DFT results

Compound; Symmetry; Functional; Result
CsGe2VBr8; P-3, trigonal; HSE06; magnitude of the largest V magnetic moment within atomic spheres 1.83 μ_B
elpasolite Cs2KCeF6; -; HSE06; magnitude of the largest Ce magnetic moment within atomic spheres 0.93 μ_B